DFT results

alpha-aluminium oxide, Mg interstitial (Mg_{i}) / HSE06 (remark: a lower state may be missing; a charge may not be stable; the host's gap may be too narrow; this method missed its lab check) / (2+/+) CTL above the VBM: 7.70 eV / (2+/+) CTL below the CBM: 0.41 eV / (+/0) CTL above the VBM: 7.80 eV / donor ionization energy (+/0): 0.31 eV
an extra Ge atom in amorphous SiO2, mean over cells' lowest sites / DD-PBE0 on r2SCAN geometries (remark: not checked against measurements; a learned potential made the glass) / (2+/+) CTL above the VBM: 4.89 eV / (+/0) CTL above the VBM: 5.73 eV
quartz (silicon dioxide) in P3_221, H interstitial paired with an As-for-Si substitution (H_{i}–As_{Si}), ground-state configuration in each charge state / DD-r2SCAN (remark: the pair may not be bound; not checked against measurements) / (0/2-) CTL above the VBM: 8.80 eV / pressure coefficient of the (0/-2) charge transition level with respect to the valence band edge: 12 meV/GPa / pressure dependence of the (0/-2) level depth below E_C, d(E_C − E_T)/dP: 117 meV/GPa
monoclinic hafnium dioxide, Hf self-interstitial (Hf_{i}), μ_tot(q = 0) = 0 μB, μ_tot(q = -1) = 1 μB / HSE06 / acceptor ionization energy (0/-): 5.20 eV / (0/-) CTL below the CBM: 0.52 eV
S divacancy (both sites in one atomic plane) in a puckered SnS monolayer in vacuum / r2SCAN+rVV10 with spin–orbit coupling (remark: one charge is never the lowest in HSE06 (negative U); an unsure charge correction; such values missed their lab check) / (2+/+) CTL above the VBM: 0.53 eV / (2+/+) CTL below the CBM: 1.26 eV / ε(+2/+1) − E_vac: -4.43 eV
sinoite (disilicon dinitride oxide), Ag-for-Si substitution (Ag_{Si}) / HSE06 (remark: less sure for a partly filled d or f shell; the host's gap may be too narrow) / (+/0) CTL above the VBM: 0.41 eV / donor ionization energy (+/0): 6.19 eV / acceptor ionization energy (0/-): 1.47 eV / (0/-) CTL below the CBM: 5.13 eV / (-/2-) CTL above the VBM: 2.72 eV / (-/2-) CTL below the CBM: 3.87 eV
Se-for-W substitution in a freestanding 2H-phase WSe2 monolayer / dielectric-dependent range-separated hybrid r2SCAN (remark: such values missed their lab check) / (+/0) CTL above the VBM: 0.47 eV / donor ionization energy (+/0): 2.10 eV / ε(+1/0) − E_vac: -5.29 eV / acceptor ionization energy (0/-): 1.57 eV / (0/-) CTL below the CBM: 1.01 eV / ε(0/-1) − E_vac: -4.20 eV
GeSi3 in P-4m2, Cu-for-Si substitution (Cu_{Si}), at the 2g position of the ordered alloy, a site surrounded by 2 Si and 2 Ge atoms at 2.38 Å on average / DD-RSH-CAM (remark: may be too deep; less sure for a partly filled d or f shell; a charge may not be stable; this method missed its lab check) / (-/2-) CTL above the VBM: 0.84 eV / (-/2-) CTL below the CBM: 0.05 eV
beta-trisilicon tetranitride, Hf-for-Si substitution (Hf_{Si}) / HSE06 (remark: spin-orbit coupling matters here, and is left out; less sure for a partly filled d or f shell; a charge may not be stable; the carriers may be the host's own; the host's gap may be too narrow) / (2-/4-) CTL above the VBM: 5.53 eV / (2-/4-) CTL below the CBM: 0.24 eV
4H-carborundum, Ag-for-Si substitution (Ag_{Si}), ground-state configuration in each charge state / HSE06 (remark: the spin is unsure; not checked against measurements) / acceptor ionization energy (0/-): 1.48 eV / pressure coefficient of the (0/-1) charge transition level with respect to the valence band edge: 3 meV/GPa / pressure dependence of the (0/-1) level depth below E_C, d(E_C − E_T)/dP: 0 meV/GPa
Bi adatom defect in free-standing monolayer MoTe2 (2H phase) / r2SCAN+rVV10 with spin–orbit coupling (remark: its spin or shape changed in this method; such values missed their lab check) / (+/0) CTL above the VBM: 0.07 eV / donor ionization energy (+/0): 0.96 eV / ε(+1/0) − E_vac: -4.87 eV
free-standing 1T-ZrSe2 ML with O2 in place of one Se atom / dielectric-dependent range-separated hybrid r2SCAN (remark: a shallow level, mostly set by the cell's size; depends on the cell's size; one charge is never the lowest in HSE06 (negative U); such values missed their lab check) / (-/2-) CTL above the VBM: 0.74 eV / (-/2-) CTL below the CBM: 1.08 eV / ε(-1/-2) − E_vac: -5.75 eV
freestanding 1T-SnSe2 monolayer with one Al adatom / r2SCAN+rVV10 with spin–orbit coupling (remark: the same atoms are lower as another defect; such values missed their lab check) / (2+/+) CTL above the VBM: -0.63 eV / (2+/+) CTL below the CBM: 1.71 eV / ε(+2/+1) − E_vac: -6.93 eV
Ru-for-Mo substitution in a freestanding 2H-phase MoSe2 monolayer / dielectric-dependent range-separated hybrid r2SCAN (remark: such values missed their lab check) / acceptor ionization energy (0/-): 2.03 eV / (0/-) CTL below the CBM: 0.41 eV / ε(0/-1) − E_vac: -3.96 eV
WTe2 (2H, freestanding monolayer) with an in-plane pair of adjacent V_Te defects / rev-vdW-DF2 (remark: such values missed their lab check) / (-/2-) CTL above the VBM: 1.20 eV / (-/2-) CTL below the CBM: -0.11 eV / ε(-1/-2) − E_vac: -3.69 eV
O interstitial in amorphous In-Ga-Zn-O (In:Ga:Zn = 1:1:4), at a site where it rests at charge 0 as a peroxide ion, with O bonded to Zn at 1.94 Å, Zn at 2.02 Å, Zn at 2.26 Å, and O bonded to In at 2.11 Å, In at 2.19 Å / HSE06 (remark: a learned potential made the glass; not checked against measurements, and a related check on crystals missed; one site in one model) / (0/2-) CTL above the VBM: 1.58 eV